{"formula": "monoclinic ZrO2", "sg": "P21/c", "case": "F on O's site next to interstitial F, charge +1, spin 1/2, on the O site with 3 Zr at a mean 2.09 Å, about C1 symmetry, nucleus: Zr with 7 O at 2.05 to 2.27 Å, 3.53 Å from the atom with the most spin", "xc": "PBEsol on HSE06 geometries", "remark": "the isotropic part lacks core polarization", "axial hyperfine parameter b of ⁹¹Zr (defined by A∥ = a + 2b) [MHz]": -0.07}